scandium indium gallium oxide (Sc2InGaO6) (R3) was studied in DFT (PBE) (remark: doubtful: it includes the strain energy of another functional's geometry), where its ΔE_mix vs. R32 ScInO3 and R32 ScGaO3 equals -0.448 meV atom⁻¹.